- a-In₂₉.₄Si₆.₅Ge₂.₃O₆₁.₈: r²SCAN+rVV10 (remark: a learned potential made the glass) harmonic phonon specific heat at 100 K 0.177 J/(g K), harmonic phonon specific heat at 150 K 0.255 J/(g K), harmonic phonon specific heat at 200 K 0.316 J/(g K), harmonic phonon specific heat at 250 K 0.362 J/(g K), harmonic phonon specific heat at 300 K 0.396 J/(g K), harmonic phonon specific heat at 400 K 0.441 J/(g K)
- a-Si₁₈.₃Ca₁₁.₂P₆.₅O₆₄: r²SCAN+rVV10 (remark: a learned potential made the glass) harmonic phonon specific heat at 100 K 0.292 J/(g K), harmonic phonon specific heat at 150 K 0.439 J/(g K), harmonic phonon specific heat at 200 K 0.556 J/(g K), harmonic phonon specific heat at 250 K 0.651 J/(g K), harmonic phonon specific heat at 300 K 0.729 J/(g K), harmonic phonon specific heat at 400 K 0.845 J/(g K)
- amorphous Al71Si16Ba8Sr5 oxide: r²SCAN+rVV10 (remark: a learned potential made the glass) harmonic phonon specific heat at 100 K 0.226 J/(g K), harmonic phonon specific heat at 150 K 0.362 J/(g K), harmonic phonon specific heat at 200 K 0.477 J/(g K), harmonic phonon specific heat at 250 K 0.572 J/(g K), harmonic phonon specific heat at 300 K 0.649 J/(g K), harmonic phonon specific heat at 400 K 0.756 J/(g K)
- a-Al₃₁.₇Si₆.₉O₆₁.₄: r²SCAN+rVV10 (remark: a learned potential made the glass) harmonic phonon specific heat at 500 K 1.01 J/(g K), harmonic phonon specific heat at 600 K 1.06 J/(g K)
- a-SiN₁.₀₈₃ (2.539 g/cc): r²SCAN+rVV10 (remark: a learned potential made the glass) harmonic phonon specific heat at 500 K 0.957 J/(g K), harmonic phonon specific heat at 600 K 1.02 J/(g K)
- a-Ta₁₆.₉Zn₆.₂Ti₅.₅Ge₃.₉O₆₇.₄: r²SCAN+rVV10 (remark: a learned potential made the glass) harmonic phonon specific heat at 100 K 0.155 J/(g K), harmonic phonon specific heat at 150 K 0.228 J/(g K), harmonic phonon specific heat at 200 K 0.285 J/(g K), harmonic phonon specific heat at 250 K 0.329 J/(g K), harmonic phonon specific heat at 300 K 0.361 J/(g K), harmonic phonon specific heat at 400 K 0.405 J/(g K)
- amorphous In38Al23Si20Sn19 oxide: r²SCAN+rVV10 (remark: a learned potential made the glass) harmonic phonon specific heat at 500 K 0.550 J/(g K), harmonic phonon specific heat at 600 K 0.573 J/(g K)
- a-C:H (86 at.% C and 14 at.% H, 2.292 g/cc): r²SCAN+rVV10 (remark: a learned potential made the glass) harmonic phonon specific heat at 100 K 0.129 J/(g K), harmonic phonon specific heat at 150 K 0.277 J/(g K), harmonic phonon specific heat at 200 K 0.446 J/(g K), harmonic phonon specific heat at 250 K 0.623 J/(g K), harmonic phonon specific heat at 300 K 0.796 J/(g K), harmonic phonon specific heat at 400 K 1.11 J/(g K)
- a-Si₁₇Ba₁₀.₃Nb₈.₁O₆₄.₆: r²SCAN+rVV10 (remark: a learned potential made the glass) harmonic phonon specific heat at 500 K 0.571 J/(g K), harmonic phonon specific heat at 600 K 0.598 J/(g K)
- a-(In₂O₃)₀.₄₆(SnO₂)₀.₃₃₆(SiO₂)₀.₁₁₇(WO₃)₀.₀₈₈: r²SCAN+rVV10 (remark: a learned potential made the glass) harmonic phonon specific heat at 100 K 0.165 J/(g K), harmonic phonon specific heat at 150 K 0.239 J/(g K), harmonic phonon specific heat at 200 K 0.295 J/(g K), harmonic phonon specific heat at 250 K 0.338 J/(g K), harmonic phonon specific heat at 300 K 0.369 J/(g K), harmonic phonon specific heat at 400 K 0.410 J/(g K)
- a-Si:H (60 at.% Si and 40 at.% H, 2.170 g/cc): r²SCAN+rVV10 (remark: a learned potential made the glass) harmonic phonon specific heat at 100 K 0.324 J/(g K), harmonic phonon specific heat at 150 K 0.504 J/(g K), harmonic phonon specific heat at 200 K 0.660 J/(g K), harmonic phonon specific heat at 250 K 0.786 J/(g K), harmonic phonon specific heat at 300 K 0.882 J/(g K), harmonic phonon specific heat at 400 K 1.01 J/(g K)
- a-B₁₈Al₁₂.₈Y₉.₂O₆₀: r²SCAN+rVV10 (remark: a learned potential made the glass) harmonic phonon specific heat at 100 K 0.245 J/(g K), harmonic phonon specific heat at 150 K 0.380 J/(g K), harmonic phonon specific heat at 200 K 0.492 J/(g K), harmonic phonon specific heat at 250 K 0.584 J/(g K), harmonic phonon specific heat at 300 K 0.660 J/(g K), harmonic phonon specific heat at 400 K 0.774 J/(g K)
- FeCoTa metallic glass (atomic ratio Fe:Co:Ta = 76:13:11): r²SCAN (remark: a learned potential made the glass; some cells are partly ordered) harmonic phonon specific heat at 500 K 0.346 J/(g K), harmonic phonon specific heat at 600 K 0.349 J/(g K)
- amorphous Zr51Bi49 oxide: r²SCAN+rVV10 (remark: a learned potential made the glass) harmonic phonon specific heat at 500 K 0.355 J/(g K), harmonic phonon specific heat at 600 K 0.365 J/(g K)
- a-Y–Al–Zr–Hf–O–N (27.9 at.% Y, 4.4 at.% Al, 4 at.% Zr, 3.6 at.% Hf, 52.9 at.% O and 7.2 at.% N): r²SCAN+rVV10 (remark: a learned potential made the glass) harmonic phonon specific heat at 500 K 0.496 J/(g K), harmonic phonon specific heat at 600 K 0.511 J/(g K)
- amorphous Mo57N24Zn19: r²SCAN (remark: a learned potential made the glass) harmonic phonon specific heat at 100 K 0.172 J/(g K), harmonic phonon specific heat at 150 K 0.229 J/(g K), harmonic phonon specific heat at 200 K 0.264 J/(g K), harmonic phonon specific heat at 250 K 0.288 J/(g K), harmonic phonon specific heat at 300 K 0.303 J/(g K), harmonic phonon specific heat at 400 K 0.322 J/(g K)